Within rSCAN, Cl-site Te in a sheet of ScOCl (scandium oxychloride) (1 in 8) (remark: doubtful) is found to have an E$_{vac}$ − E$_{CBM}$ of 5.90 eV.
Within PBEsol+DMFT, Si-site Al in tetragonal YCo$_{9}$Si$_{2}$ (I4$_{1}$/amd) (1 in 4) is found to have a largest screened d-shell local moment in the paramagnetic phase of 0.607 Bohr magnetons and a largest unscreened (instantaneous) d-shell local moment of 1.513 Bohr magnetons.
Within SOGGA, a (100) slab of orthorhombic Ag$_{3}$PTe$_{4}$ (Pmn2$_{1}$) (17.3 Å film) is found to have an E$_{vac}$ − E$_{CBM}$ of 3.92 eV.
Within r²SCAN+rVV10, TiPdGe (P63mc) is found to have a DOS within ~0.2 eV of E$_{F}$ of 0.364 states/eV per atom.